Computed values

| Crystal | Symmetry | Case | Theory | Remark | Lowest optical phonon frequency at Γ (imaginary shown as negative) [cm^-1] |
|---|---|---|---|---|---|
| LuHgOS | Cmme | - | DFT (PBEsol) | - | -153.8 |
| orthorhombic CuSiO3 | #51 | +1.5% uniaxial strain along [010] | PET-OMat-S+D3(BJ) (machine-learned potential) | not the ground state | 72.09 |
| cooperite (PtS) | - | - | rev-vdW-DF2 | - | 103.8 |
| rhombohedral As2S2Te | #160 | - | rVV10 | - | -63.26 |